1. strontium selenogallate (space group Ama2, no. 40): r2SCAN+D3 crystal density 4.83 g/cm^3, ΔE vs. competing phases -47 meV atom⁻¹
2. Li3GdCl6 (space group C2/m): r2SCAN+rVV10 crystal density 3.00 g/cm^3, E_coh 4.02 eV atom⁻¹
3. Cs3LaF6 (space group P2_1/c, no. 14): DFT (PBE) crystal density 4.07 g/cm^3, ΔE vs. competing phases -30 meV atom⁻¹, E_coh 4.62 eV atom⁻¹
4. Rb4CO2(C2O4)2 (space group P2/m, no. 10): r2SCAN meta-GGA crystal density 3.01 g/cm^3, E_coh 5.25 eV atom⁻¹
5. L21 Cu2ZrAl: r2SCAN meta-GGA crystal density 6.82 g/cm^3, DOS at E_F 0.30 per eV per atom
6. sodium iron trifluoride (space group Cmcm, no. 63): r2SCAN meta-GGA crystal density 3.89 g/cm^3, ΔE vs. competing phases 29 meV atom⁻¹, E_coh 4.29 eV atom⁻¹
7. NiCoF6 (space group P-1): r2SCAN+U crystal density 4.24 g/cm^3, ΔE vs. competing phases 8 meV atom⁻¹
8. RbTl4Cl5 (space group P2_1, no. 4): r2SCAN meta-GGA crystal density 5.53 g/cm^3, ΔE vs. competing phases 32 meV atom⁻¹, E_coh 2.91 eV atom⁻¹